## IrNiO4, (001) slab, thickness: approx. 10 Å, indexing: ordered cell, substitution: S for outermost O
MS1 results
remark: doubtful: the cells may be in different spin or electronic states, so their differences needn't come from the stated change
WF: 5.51 eV

## CaPtH4, (001) slab, thickness: approx. 10 Å, indexing: ordered cell, substitution: Br for outermost H
HSE12 results
remark: doubtful: this k-mesh is coarse for a metal
WF: 3.26 eV

## HfNb2Sn(100) slab (P21/m, No. 11), film thickness 4.2 Å
HSE06 results
WF: 3.94 eV

## WFePt2 (P4/mmm), (110) surface, 3.8 Å film
HSEsol results
WF: 4.82 eV

## WB, (100) film, about 10 Å thick, with Mo for the outermost W
SG4 results
WF: 4.37 eV

## Hf2NbGa, (110) slab, roughly 7 Å in thickness, outermost Ga sites occupied by Al
PBEsol results
WF: 4.50 eV

## Nb2PdSi2(100) slab (P4/mbm, No. 127), film thickness 9.6 Å
r²SCAN+SOC results
WF: 3.81 eV

## Y2NiZn, (110) film, about 10 Å thick, with Lu for the outermost Y
HSE06 results
WF: 3.37 eV

## YFe4As2(100) slab (P42/mnm, No. 136), film thickness 3.6 Å
PBEsol results
WF: 4.43 eV

## Ag8In(001) slab (I4/mmm, No. 139), film thickness 6.2 Å
r²SCAN results
WF: 4.23 eV

## V8Ir(100) slab (I4/mmm, No. 139), film thickness 17.8 Å
r²SCAN+SOC results
WF: 3.95 eV

## TiCoGeSi(100) slab (Pmn21, No. 31), film thickness 3.8 Å
v2-sregTM results
WF: 4.68 eV

## SrRu2SiP(100) slab (I4mm, No. 107), film thickness 8.2 Å
HSEsol results
WF: 3.86 eV

## ThCr2Si2-type BaRh2As2 (I4/mmm), (101) surface, 7.7 Å film
WC results
WF: 3.40 eV

## half-Heusler MgCuSb(110) slab, film thickness 6.5 Å
r²SCAN results
WF: 4.25 eV

## Ti3B4(010) slab (Immm, No. 71), film thickness 4.8 Å
MS-B86bl results
WF: 4.24 eV

## SrScAs(100) slab (P4/nmm, No. 129), film thickness 14.9 Å
r²SCAN results
WF: 3.18 eV

## TiCoGe2(100) slab (P4/nmm, No. 129), film thickness 7.4 Å
LDA results
WF: 4.59 eV

## NbW(110) slab (Amm2, No. 38), film thickness 8.3 Å
PBEsol results
WF: 3.98 eV

## TiBi2(101) slab (I4/mcm, No. 140), film thickness 11.2 Å
r²SCAN+rVV10 results
WF: 4.13 eV

## CrIr3(111) slab (Pm-3m, No. 221), film thickness 6.5 Å
HISS results
remark: doubtful
WF: 4.91 eV

## MgAgCu2 (I-4m2), (100) surface, 9.6 Å film
HSE06 results
WF: 3.84 eV

## Mg4ScZn5(110) slab (P4/mmm, No. 123), film thickness 9.2 Å
HSE06 results
remark: doubtful: the cells may differ in a second way, such as a distortion that only some of them made, so their differences needn't come from the stated change
WF: 3.76 eV

## ScCo4Sn2Ge4(001) slab (I-42m, No. 121), film thickness 4.1 Å
HSE06 results
WF: 4.91 eV